{"formula": "trigonal SrBeSbH", "sg": "P3m1", "xc": "r²SCAN", "lowest optical-branch frequency at the BZ center (negative for an imaginary mode) [1/cm]": 121.4}
{"formula": "D022 NbAl₃", "sg": "I4/mmm", "xc": "MS-B86bl", "density of states N(E) averaged over approximately EF ± 0.2 eV [states/eV per atom]": 0.156, "mean Fermi speed [10⁵ m/s]": 2.857}
{"formula": "W2P3", "sg": "P-6m2", "xc": "DFT-LDA", "remark": "doubtful: it includes the strain energy of another functional's geometry", "E_f [eV per atom]": -0.44}
{"formula": "trigonal Ag₂InAlO₄", "sg": "P3̄m1", "xc": "LAK", "remark": "doubtful: it includes the strain energy of another functional's geometry", "E_f [eV per atom]": -1.72}
{"formula": "W3SiGe5", "sg": "C2", "case": "+5.4% shear strain between [001] and [010]", "xc": "r2SCAN+D3(BJ)", "E_strain [meV per atom]": 15.26, "shear stress [GPa]": 6.224}
{"formula": "monoclinic Ge₂MnTe₄", "sg": "C2/m", "xc": "PBEsol+DMFT", "maximum PM-phase persistent d-shell moment [μ_B]": 3.812, "largest instantaneous d-shell magnetic moment [μ_B]": 3.925}
{"formula": "tetragonal Al₃P₂As", "sg": "I4̄m2", "xc": "GFN1-xTB (tight binding)", "elastic stiffness coefficient c44 [GPa]": 45.46, "ν_VRH": 0.284, "empirical Vickers hardness estimate [GPa]": 5.256, "longitudinal wave velocity of the polycrystalline aggregate [km s⁻¹]": 6.414, "S-wave velocity of the polycrystalline material [km s⁻¹]": 3.521, "Debye temperature ΘD from the average sound velocity [K]": 420.4}
{"formula": "Sc2O2Se", "sg": "P-3m1", "case": "-3% uniaxial strain along [0001], other dimensions held", "xc": "rVV10", "remark": "without LO-TO splitting", "maximum zone-center phonon frequency (no LO-TO splitting) [1/cm]": 505}